Computed values

monoclinic Rb₂SrCd₂S₄ (C2/m, No. 12), +2% biaxial strain in the (001) plane; DFT (PBEsol); volume per atom 28.7 Å^3/atom